One impact of a neutral 5 eV F atom on bare non-crystalline InGaZnO4 (θ = 0°, aim point 0.1 Å from the topmost In atom, impact parameters 1.69 Å to O at the top and 0.10 Å to In at 1.2 Å below the top, T = 0 K, at peak force on the projectile) was studied in r²SCAN molecular dynamics (remark: one trajectory, not a mean; a learned potential made the glass), where its force on the bombarding species equals 27.5 eV/Å, its internuclear distance between the projectile and the closest In atom equals 1.55 Å and its projectile depth coordinate measured from the host's highest atom (positive into the solid) equals -0.36 Å.
The ligand transfer F* + SiBr(CH3)3 → Br* + SiF(CH3)3, which hands Br to a top Ga atom (originally bonded to 3 F and 2 O) on fluorinated beta-Ga2O3(010), 11.6 F/nm² (cell area 1.37 nm²) was studied in rev-vdW-DF2//r²SCAN+rVV10 (remark: not checked against measurements; the surface is metastable, as it has a lower form), where its ΔE_min of the bound states found relative to the separated reactants equals -1.87 eV.
Within ωB97M-V/C-PCM//B3LYP-D4, Si–Ge bond oxidation in Si(GeH3)(OH)2-GeH3 (SiGe model cluster) by aqueous HO2⁻ (with 2 extra water molecules treated explicitly, 1 mol L⁻¹ etchant, oxidation via a multistep mechanism) (remark: this method missed its lab check; rough, as its top isn't a saddle; ωB97M-V's barriers for Ge and SiGe are far above those from measured etch rates) is found to have an overall free-energy barrier ΔG‡ (25 °C, largest climb from the reactants or any earlier minimum) of 42.8 kJ/mol and a base-10 logarithm of the per-bond Eyring rate in s⁻¹ at 25 °C and an etchant concentration of 1 mol L⁻¹ of 5.3.
The reaction H(g) + SiH3* → SiH2* + H2(g) (abstraction by a radical) at a surface Si atom on 4H-SiC (0001) surface with the remaining sites H-covered (H on an adjacent Si, 0.98 nm² surface cell) was studied in ωB97M-V//r²SCAN+rVV10 with a CCSD(T) cluster correction (remark: not checked against measurements), where its E_ads before reaction (negative = bound) equals -0.01 eV and its reaction energy from separated reactants to separated products equals -0.80 eV.
Within r²SCAN+rVV10, GaN:Sb (16.7 cat%), layered hexagonal structure with the layers fixed flat (0 GPa, Ga40Sb8N48 quasirandom supercell, single configuration) is found to have a mean Bader charge on Ga atoms of 1.63 e, a mean Bader charge on Sb atoms of 1.60 e and a mean Bader charge on N atoms of -1.62 e.
Within PBEsol ΔSCF on r²SCAN+rVV10 geometries, a surface Ta atom (bonded to 10 Ta, and to Cl and Si of the adsorbate; 0.1 Å above the adsorbate-free surface's top heavy atom) beside the adsorbed product of the step SiH2Cl* → SiH2* + Cl* (earlier: SiH2Cl2 dissociates at its bond to Cl) on bare Ta(110) surface (coverage 0.81 × 10¹⁴ cm⁻²) (remark: its lab check passed, but had no case like this; the product may have lower forms) is found to have a BE(Ta 4f7/2) relative to the Fermi edge with single-line experimental calibration of 22.03 eV and a Ta 4f7/2 BE shift from the substrate signal of 0.47 eV.
an M-phase (P21/c) ZrO2 (111) film with 6 layers of metal ions and vacuum on both sides (bare slab, 1 Sr_Zr + 1 V_O per 49 Å² cell, Sr in the middle layers) was studied in r²SCAN+rVV10 (remark: not checked against measurements), where its dopant solution energy (rocksalt SrO consumed, monoclinic ZrO2 formed) equals 1.377 eV per Sr and its vacuum-level step change abs(ΔE_vac(doped) − ΔE_vac(undoped)) equals 0.31 eV.
Within r²SCAN+rVV10, the band of the symmetric N-C stretch of CH3 bonded to N (mixed with the rock of CH3 bonded to N; Si-N stretch of N bonded to two C and Si; one mode per cell) at the reacting site after the step SiMe3(NMe2) → SiMe3* + NMe2* on adsorbate-free Si(100) with tilted dimers in a p(2×2) arrangement (simulation cell of 1.2 nm²) (remark: the product may have lower forms) is found to have a share of the assigned vibration in the band of 59 %.
Within r²SCAN, Mg on Al's site next to Si on Al's site in θ-Al2O3 (C2/m) (in its lowest form at each charge) (remark: the pair may not be bound; not checked against measurements) is found to have a ΔV_rel (q = -2, EF = EV) of 10.1 Å3, a ΔV_rel (q = -2, EF = EC) of -4.2 Å3, a gradient of formation energy against tensile biaxial strain, (001) plane, charge -2, p-type limit (EF at VBM) of -107 meV/% and a dE^f/dε under [100] uniaxial tension, charge state -2, EF = EV of -83 meV/%.
Within HSE06, a substitutional Zr impurity at the Si site adjacent to the Li interstitial in alpha-quartz O2Si (charge 0, spin 1/2, about C2 symmetry, nucleus: Li with 4 O at 1.82 to 2.00 Å and 1 Si at 2.59 Å, part of the defect, 2.91 Å from the atom with the most spin) is found to have an a_iso(⁷Li) of 9.43 MHz, an axial component b of the ⁷Li hyperfine tensor (A∥ = A_iso + 2b) of 0.83 MHz, a ⁷Li quadrupolar coupling constant CQ of -0.16 MHz, a N↑ − N↓ in the atom's Voronoi cell of 0.006 electrons and an integrated s spin density inside the atomic PAW sphere of 0.001 electrons.
Within r²SCAN, AuCu3 (100) (Pm-3m) (L12 structure, 18.7 Å slab, relaxed in the 1×1 cell, cut between atomic planes 1.87 Å apart, with Cu outermost on one side and Cu and Au on the other, on the side cut with Cu outermost, for the Cu atom 1.79 Å below the outermost atom) is found to have an outward displacement from the ideal bulk position of 0.01 Å, a lateral atomic relaxation from the bulk-truncated position of 0.00 Å, a Bader charge of 0.20 e and a minimum Cu-Cu distance of 2.589 Å.
a regular N atom near the interface of nitrided SiO2 on the polar faces of 4H-SiC (1.0 Å into the 4H-SiC from interface 2, the C face, (000-1), of 4H-SiC against nitrided SiO2, total charge +1, reaction: H in a bond of the channel → H on the interface's N) was studied in r²SCAN + harmonic transition-state theory (remark: one path at one site in one model; the reactants have a lower arrangement; only H's modes are counted; no tunnelling; not checked against measurements), where its deuterium kinetic isotope effect (kH/kD) on the forward rate constant at 125 °C equals 2.9 and its deuterium kinetic isotope effect (kH/kD) on the forward rate constant at 400 °C equals 2.1.
Within PBE0-D3(BJ) on r²SCAN+rVV10 geometries, the reaction Ca-O + NH3 → Ca-NH2 + H-O of one molecule with one Ca-O bond in amorphous-phase CaMgSi2O6 (one 2.36 Å bond picked as representative, attacked Ca with 6 O and leaving O with 1 Si + 1 Mg + 1 Ca at 104°/129° to the bond) (remark: barely checked against measurements; a learned potential made the glass; other bonds change too; probably about 0.2 eV too low, to judge by coupled cluster on molecules; the search is unsure in glasses with a metal; the attacked bond doesn't fully break) is found to have an E(TS) − E(free molecule) − E(empty glass) of 1.95 eV.
V_Ga near the interface of Al2O3 on Ga-terminated GaAs(001) (site 6.1 Å inside GaAs from interface 1, where the upper (001) face of GaAs, terminated by cations, meets Al2O3, with 4 As nearest neighbours) was studied in HSE06 (remark: one site in one model; a broken-symmetry spin state), where its net magnetic moment (spin only) in charge state -1 equals 0.00 Bohr magnetons, its shortest As···As separation across the vacancy, charge state -1 equals 3.72 Å and its largest local magnetic moment by Hirshfeld analysis, on As, charge state -1 equals -0.43 Bohr magnetons.
Within r²SCAN, Sn migration by the vacancy mechanism in PtAl2 (Fm-3m) (on Al's site, paired with a vacancy of Al) (remark: not checked against measurements; activation energies built on it missed their lab check) is found to have an Em (3D) of 1.14 eV and an energy of the highest solute–vacancy exchange transition state above the lowest-energy solute–vacancy pair of 1.14 eV.
An O atom (neighbours In at 2.02 Å (which has 5 O), In at 2.13 Å (6 O), In at 2.16 Å (5 O), In at 2.51 Å (5 O); 2.73 Å from the defect) at an O vacancy holding one H (charge +1; as H on metal; the missing O was bonded to 2 In, 1 Ga and 1 Zn; nearest metals Ga at 1.8 Å, Zn at 2.1 Å, In at 2.2 Å, In at 2.5 Å and In at 3.4 Å) in amorphous indium gallium zinc oxide with an atomic ratio of In:Ga:Zn = 3:2:1 was studied in r²SCAN (remark: not checked against measurements; a learned potential made the glass; without the cell's charged background, about 0.2 eV higher per unit of positive charge; with the core hole its sign may differ), where its O 1s XPS binding energy shift (initial-state approximation) referenced to the mean of all O sites in the defect-free film equals 0.60 eV and its initial-state O 1s core-level binding energy shift relative to the same atom in the defect-free structure equals 0.64 eV.
calcium and niobium co-doped o-HfO2 (Pbcn), dopant contents 3.12% Ca and 6.25% Nb of cation sites (0 GPa, Hf29Nb2CaO64 quasirandom supercell, single configuration) was studied in HSE06 on r²SCAN+rVV10 geometries (remark: not checked against measurements), where its highest occupied level relative to that of the polar Pca2_1 phase, aligned at the anions equals -0.33 eV and its ΔE_CBM vs polar Pca21 phase (anion alignment) equals 0.22 eV.
Within r²SCAN+rVV10, the reaction PH3(g) → PH2* + H* (dissociative adsorption; PH2 goes to the Al atom and H to the N atom) at two top atoms that face each other across a trough (bare Al and bare N) on bare (10-10) face of AlN (simulation cell of area 1.23 nm²) is found to have a final length of the P-Al bond formed in the reaction of 2.39 Å and a final length of the H-N bond formed in the reaction of 1.03 Å.
The reaction Si-O + HCl → Si-Cl + H-O of one molecule with one Si-O bond in BPSG (Si28B6P4O75 model, Si:B:P = 14:3:2) (via the lowest-energy TS located among the bonds studied) was studied in rev-vdW-DF2 on r²SCAN+rVV10 geometries (remark: barely checked against measurements; the glass is a bond-switching model; probably about 0.2 eV too low, to judge by coupled cluster on molecules; a higher saddle may lie on the way), where its reaction barrier measured from the molecule's most stable state beside the bond equals 1.21 eV.
Within DD-PBE0 on HSE06 geometries, a substitutional Os impurity at the Zr site in monoclinic O2Zr (P21/c) (charge +2, spin 1, about C1 symmetry, nucleus: O with 1 Os at 2.01 Å and 3 Zr at 2.21 to 2.35 Å, 2.01 Å from the atom with the most spin) is found to have a ¹⁷O isotropic hyperfine coupling constant of -3.26 MHz, an electron–nuclear dipolar coupling constant T for ¹⁷O (A∥ = A_iso + 2T) of -4.35 MHz, a nuclear quadrupole coupling constant of ¹⁷O of -5.80 MHz and a N↑ − N↓ in the atom's Voronoi cell of 0.071 electrons.
One impact of a neutral 5 eV O atom on reorganized amorphous Si3N4 network with fluorine and NH present (impinging normally, impact parameters 1.77 Å (H, 0.7 Å above the top) and 1.30 Å (N, at the top), slab 0 K) was studied in r²SCAN molecular dynamics (remark: the total energy wasn't well conserved; one trajectory, not a mean; a learned potential made the glass), where its peak recoil kinetic energy of any single Si atom in the slab equals 1.84 eV, its peak recoil kinetic energy of any single N atom in the slab equals 0.78 eV, its peak recoil kinetic energy of any single F atom in the slab equals 0.17 eV and its peak recoil kinetic energy of any single H atom in the slab equals 0.52 eV.
Within ωB97M-V//ωB97X-D3(BJ), the gas-phase dissociative ionization e⁻ + Ni(Me-amd)2 → Ni(Me-amd) + Me-amd⁺ (rearranged) + 2 e⁻ (Me-amd: N,N'-dimethylacetamidinato) (remark: not checked against measurements) is found to have a thermochemical reaction threshold ΔE(0 K) of 11.78 eV.
Within r²SCAN+rVV10//rev-vdW-DF2, the reaction SiCH3* → CH3* + Si* on Si/Ti-terminated C54-TiSi2(131) (axes a < b < c) (remark: the same calculation in rev-vdW-DF2 missed its lab check) is found to have an intrinsic activation energy of the surface step, from the adsorbed reactant of 0.70 eV.
A substitutional B impurity at the Ga site adjacent to a Ga vacancy in wurtzite GaN (P63mc) (charge -2, C1 symmetry, local vibrational mode: the 5th highest of 5 found about its light atoms, mostly of atoms other than the defect's B, in a phonon gap) was studied in r²SCAN (remark: its lab check passed, but had no case like this; the defect has a further local mode, which wasn't calculated), where its harmonic vibrational frequency shift on substituting ¹⁰B for the defect's ¹¹B equals 1.6 cm⁻¹ and its harmonic ¹⁴N → ¹⁵N isotope shift for an N atom 1.59 Å from the defect B atom equals -6.6 cm⁻¹.
Within HSE06, a substitutional Al impurity at the Hf site adjacent to the H interstitial in ordered Hf0.5Zr0.5O2 (Pc) (polar orthorhombic phase, Hf and Zr in alternate (001) planes, charge -1, spin 1/2, about C1 symmetry, nucleus: Al with 6 O at 1.88 to 2.04 Å, part of the defect, 3.96 Å from the atom with the most spin) (remark: this charge is never the stable one; the isotropic part lacks core polarization) is found to have a smallest-magnitude principal component of A(²⁷Al) of 0.00 MHz, an aluminum-27 A-tensor principal value ranked second by magnitude of 0.08 MHz and a largest-magnitude principal value of the ²⁷Al hyperfine tensor of 0.61 MHz.
the reaction MoCp2* → Mo(cyclo[CCHCHCHCH])(Cp)* + H* on Si-terminated hexagonal MoSi2(10-11) was studied in harmonic transition-state theory on r²SCAN+rVV10//rev-vdW-DF2 (remark: the same calculation in rev-vdW-DF2 missed its lab check on barriers; the surface itself rearranges; a lower path, on which other bonds change too, may exist; a much lower path may exist), where its log₁₀ of the forward rate constant kf (s⁻¹) at 200 °C equals -3.0, its log₁₀ of the forward rate constant kf (s⁻¹) at 300 °C equals 0.1 and its log₁₀ of the forward rate constant kf (s⁻¹) at 400 °C equals 2.3.
Within G0W0@ωB97X-D3(BJ)//ωB97X-D3(BJ), gaseous AuMe2(PMe3) (name: dimethyl(trimethylphosphine)gold) (remark: not checked against measurements) is found to have a binding energy of occupied level 1, counted from the highest, with levels of like energy grouped of 6.2 eV, a binding energy of occupied level 2, counted from the highest, with levels of like energy grouped of 8.3 eV, a binding energy of occupied level 3, counted from the highest, with levels of like energy grouped of 8.6 eV, a binding energy of occupied level 4, counted from the highest, with levels of like energy grouped of 9.5 eV, a binding energy of occupied level 5, counted from the highest, with levels of like energy grouped of 9.8 eV and a binding energy of occupied level 6, counted from the highest, with levels of like energy grouped of 10.2 eV.
Within r²SCAN on PBEsol geometries, substitutional W (Ag site) at the 1/2⟨110⟩ dislocation of edge character in Ag (Fm-3m) (b = 1/2⟨110⟩, line direction ⟨112⟩, slip plane (111), defect spacing of 9.9 Å along the line) (remark: this method missed its lab check; only the best place tried, as it's hardly bound or is repelled) is found to have a defect–dislocation binding energy, positive for attraction of -0.02 eV.
A loss peak (mostly the Si-H stretch of SiH bonded to three Ru) in the infrared difference spectrum (after less before, reacting groups only, field normal to the surface, 20 cm-1 line width) of the step Cl* + SiH3* → SiH3Cl (earlier: SiH3Cl dissociates at its bond to Cl) on pristine Ru(0001) (simulation cell of 1.0 nm²) was studied in r²SCAN+rVV10 (remark: not checked against measurements; the product may have lower forms), where its decrease in IR intensity per cell (single-line equivalent, matched by peak height) equals 27 km/mol.
RuSi (Pm-3m) (in shear on (110) along [1-10], other stresses relaxed) was studied in r²SCAN, where its effective elastic constant of the slowest sound wave at shear strain γ = 7% equals 67.5 GPa and its effective elastic constant of the slowest sound wave at shear strain γ = 10.5% equals 58.6 GPa.
Within optB88-vdW//rev-vdW-DF2, SiH4 on Si-terminated NbSi2(10-12) with 9.1 Cl atoms per nm² preadsorbed (A = 1.53 nm²) (remark: the same calculation in rev-vdW-DF2 missed its lab check on clean surfaces; the surface itself rearranges; an adsorbed state may be short-lived; the layer has a lower arrangement that the search missed; the search may have missed a lower arrangement of the layer; may include a further rebuilding of the surface; it binds differently on the clean surface) is found to have a shift in adsorption energy vs. the clean surface (positive if weaker) of 0.34 eV.
TiO2 in the rutile structure with Al on 2 of the Ti sites and 1 O site left vacant in 8 formula units (fully strained (110) epilayer on RuO2, lowest-energy configuration sampled, SG Cm) was studied in LDA (remark: not checked against measurements; the film keeps a shear from its dopants' order), where its in-plane film strain due to the basal lattice mismatch (positive if tensile) equals -1.63 % and its imposed in-plane lattice strain via the c-axis length (+ = tensile) equals 5.13 %.